Simulation summary

* Hf4ZnN2S (#187), O at the N position (ON), 1 in every 8 substituted: r2SCAN energy of substitution -0.56 eV
* V10Mo (#12), (001)-oriented surface, film 11.2 angstroms in thickness: PBEsol surface formation energy 3.15 J/m^2